LuMnRuSi2 (I-4m2) by hybrid DFT (HSE06) => V/N 16 Å³ per atom
SrSb2 (P21/m), (110) surface, 9.5 Å film by optB88-vdW (remark: doubtful: it includes the strain energy of another functional's geometry) => γ$_{surf}$ 0.6 J/m2
ordered LaP$_{0.2}$Sb$_{0.8}$ (I4/mmm, #139) by DFT (LDA) (remark: doubtful: it includes the strain energy of another functional's geometry) => ΔE$_f$ -1.3 eV atom⁻¹
NiCo$_2$W, (100)-oriented film, approximately 9 Å in thickness, {110}-oriented in the parent tetragonal frame, platinum in place of the outermost cobalt by DFT-PBEsol => average nearest-neighbor distance 2.492 Å, thickness between the outermost atoms 7.579 Å, shortest interatomic distance between a substituted site and the remainder of the film 2.510 Å
Rh2ZnGe (Fm-3m), neutral Ge vacancy, 32-atom cell by HSEsol => near-Fermi-level density of states (DOS, window half-width ≈ 0.4 eV) 0.162 states/eV per atom
Y$_4$P$_3$Se (I4/mmm, #139), P$_{\mathrm{i}}^{0}$, 32-atom supercell by DFT (LDA) => near-Fermi-level density of states (DOS, window half-width ≈ 0.4 eV) 0.255 states/eV per atom
MgNi5P2 (Immm) by DFT (r2SCAN) => a-axis lattice constant 3.443 Å, b-axis lattice constant 6.379 Å, c 8.798 Å, mass per unit volume 6.525 g/cc, average nearest-neighbor distance 2.231 Å, shortest interatomic distance 2.144 Å
Ga$_2$ZnSe$_4$ (P$\bar{4}$2m, #111), As$_{\mathrm{Se}}$, 1 out of 16 by r²SCAN+rVV10 => net spin magnetic moment per cell 1 μ_B, highest spin magnetic moment among all atomic sites 0.396 μ_B
(100)-oriented GaB$_2$As$_2$Sb surface (Imm2, #44), 3.5 Å thick layer by DFT (r2SCAN) => EA 3.7 eV
NiRhV$_3$Ta$_3$ (R3, #146) by hybrid DFT (HSE06) => near-Fermi-level density of states (DOS, window half-width ≈ 0.4 eV) 0.677 states/eV per atom, modulus of rigidity (Hill average) 103.3 GPa, Young's modulus (Voigt–Reuss–Hill average) 268.7 GPa, maximum zone-centre vibrational frequency of the computational cell 349.8 cm-1, Poisson's ratio from the Hill-averaged bulk and shear moduli 0.301, aggregate compressional wave velocity V$_P$ 5.481 km s⁻¹
AlCrLa$_3$S$_7$ (P6$_3$, #173) by SCAN+rVV10 => highest spin magnetic moment among all atomic sites 3.641 μ_B
(311)-oriented Si surface, hydrogen-terminated film, 13.1 Å thick by DFT (r2SCAN) => surface energy γ relative to the bulk crystal and gas-phase H$_2$ 0.392 J/m2
(110)-oriented Al$_5$Ni$_3$PtIr surface (P4mm, #99), 4.1 Å thick layer by DFT (r2SCAN) => γ$_{surf}$ 1.8 J/m2
Zr4AsS5 (C2/m) by DFT (r2SCAN) => V/N 22 Å³ per atom
K2NiF6 (Fm-3m), (110) surface, 11.4 Å film by PBEsol+U => EA 6.3 eV
Ga2GeS (I-42d) by DFT-PBEsol => calculated bandgap energy 0.6 eV
rocksalt YS, Te$_{\mathrm{S}}$, 1 out of 16 by DFT-PBEsol => substitution energy 2.2 eV
CuMnZrS4 (Imma), Te substituting for S (next to 1 Cu, 1 Mn and 2 Zr), 1 in 16 by DFT-PBEsol => near-Fermi-level density of states (DOS, window half-width ≈ 0.4 eV) 0.447 states/eV per atom, spin polarization P close to the Fermi level 2.07 %, net spin magnetic moment per cell 13.93 μ_B, highest spin magnetic moment among all atomic sites 3.504 μ_B
Y3PdNiCuAl3 (P3), neutral Pd-on-Al antisite, 27-atom cell, from the pure elements by r²SCAN+rVV10 => E$_{form}$ 0.0 eV
(11$\bar{2}$0)-oriented BiGaCsH surface (P3m1, #156), 13.6 Å thick layer by MGGAC => valence band maximum below the vacuum level 3.9 eV
Fe2Au4Pd3 (C2/m) by PET-OMat-S (machine-learned potential) => ΔE$_f$ 0.0 eV atom⁻¹
(010)-oriented GaCu$_2$Y$_2$ surface (C2/c, #15), 5.4 Å thick layer by DFT (LDA) (remark: doubtful: it includes the strain energy of another functional's geometry) => γ$_{surf}$ 1.7 J/m2
Ta2WMn (Fm-3m), (110) surface, 4.4 Å film by DFT-PBEsol => workfunction 4.6 eV
Ta8Pt (I4/mmm) by r²SCAN+SOC => near-Fermi-level density of states (DOS, window half-width ≈ 0.2 eV) 0.702 states/eV per atom